- MgAu7Al2 [I4/mmm]: PBEsol formation energy -0.35 eV/atom
- trigonal Ru$_{3}$Nb$_{2}$Ti [P-3m1], (11-20) surface plane, 6.6 Å thin film: AM05 work function 4.13 eV
- Ga3TeSeS, Al substituting for Ga (next to 1 Ga, 1 S and 2 Te) in a sheet, 5.56% Al: HSE06 (remark: doubtful) electron affinity 3.48 eV
- BeO [Pm-3n], neutral Be vacancy, 48-atom cell: HSE06 mean outward shift of the defect site's first shell of neighbours 0.151 Å, largest shift of a host atom 0.217 Å